Calculated properties

gas-phase reaction Ga(allyl)Me2 → GaMe2 + allyl
functional: CCSD(T)//PBE0-D3(BJ)
remark: not checked against measurements; the program warned about an electronic state
bond-breaking enthalpy at 298 K: 259.3 kJ/mol

the gas-phase reaction Mg(acac)2(PH3) → Mg(acac)2 + PH3, acac: acetylacetonato
functional: ωB97M-V//PBE0-D3(BJ)
remark: not checked against measurements; a ligand is only loosely held
bond-breaking enthalpy at 298 K: 11.3 kJ/mol
Gibbs free energy change of the reaction at 298 K and 1 bar: -21 kJ/mol
Gibbs free energy change of the reaction at 500 K and 1 bar: -46 kJ/mol
Gibbs free energy change of the reaction at 700 K and 1 bar: -71 kJ/mol

the gas-phase reaction SnMe3(OAc) → SnMe3 + OAc
functional: r2SCAN-D4//PBE0-D3(BJ)
remark: not checked against measurements
bond-breaking enthalpy at 298 K: 366.5 kJ/mol

the gas-phase reaction AlCl3(PH3) → AlCl3 + PH3
functional: PBE0-D3(BJ)
remark: this method missed its lab check
bond-breaking enthalpy at 298 K: 85.6 kJ/mol
reaction entropy ΔSr (298 K, 1 bar): 137 J/(mol K)

the gas-phase reaction IrI4 → IrI3 + I
functional: PBE0-D3(BJ)
remark: not checked against measurements; a ground state's spin is unsure
bond-breaking enthalpy at 298 K: 162.8 kJ/mol
reaction entropy ΔSr (298 K, 1 bar): 131 J/(mol K)

gas-phase reaction GeH3(SiH3) → GeH2(SiH3) + H
functional: ωB97M-V//PBE0-D3(BJ)
bond-breaking enthalpy at 298 K: 339.7 kJ/mol
Gibbs free energy change of the reaction at 298 K and 1 bar: 302 kJ/mol
Gibbs free energy change of the reaction at 500 K and 1 bar: 275 kJ/mol
Gibbs free energy change of the reaction at 700 K and 1 bar: 248 kJ/mol

gas-phase reaction TiEt4 → TiEt3 + Et
functional: CCSD(T)//PBE0-D3(BJ)
bond-breaking enthalpy at 298 K: 261.6 kJ/mol

the gas-phase reaction CrBr4 → CrBr3 + Br
functional: ωB97M-V//PBE0-D3(BJ)
remark: unsure, as CCSD(T) disagrees
bond-breaking enthalpy at 298 K: 153.4 kJ/mol
Gibbs free energy change of the reaction at 298 K and 1 bar: 109 kJ/mol
Gibbs free energy change of the reaction at 500 K and 1 bar: 78 kJ/mol
Gibbs free energy change of the reaction at 700 K and 1 bar: 48 kJ/mol

gas-phase reaction GeH(NMe2)3 → Ge(NMe2)3 + H
functional: PBE0-D3(BJ)
bond-breaking enthalpy at 298 K: 318.6 kJ/mol
reaction entropy ΔSr (298 K, 1 bar): 116 J/(mol K)

gas-phase reaction GaH3(NH2Me) → GaH3 + MeNH2
functional: ωB97M-V//PBE0-D3(BJ)
remark: this method missed its lab check
bond-breaking enthalpy at 298 K: 95.1 kJ/mol
Gibbs free energy change of the reaction at 298 K and 1 bar: 54 kJ/mol
Gibbs free energy change of the reaction at 500 K and 1 bar: 26 kJ/mol
Gibbs free energy change of the reaction at 700 K and 1 bar: -1 kJ/mol

gas-phase reaction SiH3(Me-amd) → SiH3 + Me-amd, Me-amd: N,N'-dimethylacetamidinato
functional: PBE0-D3(BJ)
remark: not checked against measurements
bond-breaking enthalpy at 298 K: 365.5 kJ/mol
reaction entropy ΔSr (298 K, 1 bar): 169 J/(mol K)

gas-phase reaction Cu(nacnac)(NMe3) → Cu(nacnac) + NMe3, nacnac: N,N'-dimethyl-2,4-pentanediiminato
functional: PBE0-D3(BJ)
remark: this method missed its lab check
bond-breaking enthalpy at 298 K: 75.1 kJ/mol
reaction entropy ΔSr (298 K, 1 bar): 158 J/(mol K)

gas-phase reaction InBr3(OH2) → InBr3 + H2O
functional: PBE0-D3(BJ)
remark: this method missed its lab check
bond-breaking enthalpy at 298 K: 68.2 kJ/mol
reaction entropy ΔSr (298 K, 1 bar): 122 J/(mol K)

the gas-phase reaction ZnI2 → ZnI + I
functional: CCSD(T)//PBE0-D3(BJ)
bond-breaking enthalpy at 298 K: 314.7 kJ/mol

gas-phase reaction ZnCl(NMe2) → Zn(NMe2) + Cl
functional: PBE0-D3(BJ)
bond-breaking enthalpy at 298 K: 438.4 kJ/mol
reaction entropy ΔSr (298 K, 1 bar): 132 J/(mol K)

gas-phase reaction TeCl(hmds) → TeCl + hmds, hmds: bis(trimethylsilyl)amido
functional: r2SCAN-D4//PBE0-D3(BJ)
remark: not checked against measurements; spin-orbit coupling is treated only roughly
bond-breaking enthalpy at 298 K: 235.0 kJ/mol